DFT results

CdF2(111) slab, reaction Cd* + 2 F* + 2 H(Me2amd)(g) → Cd vacancy + Cd(Me2amd)2(g) + 2 HF(g) (Me2amd = N,N'-dimethylacetamidinate) at a top Cd atom (originally bonded to 7 F), A = 1.50 nm² per surface cell; rev-vdW-DF2//r2SCAN+rVV10 (remark: r2SCAN+rVV10 missed its lab check on which materials etch); overall reaction energy per atom removed 3.75 eV
fluorinated bixbyite In2O3(111), with 3.4 F per nm², reaction In* + 3 F* + 2 Htfac(g) → In vacancy + InF(tfac)2(g) + 2 HF(g) (tfac = trifluoroacetylacetonate) at a top In atom (originally bonded to 3 O and 3 F), 1.78 nm² cell; r2SCAN+rVV10 (remark: this method missed its lab check on which materials etch); overall reaction energy per atom removed 5.33 eV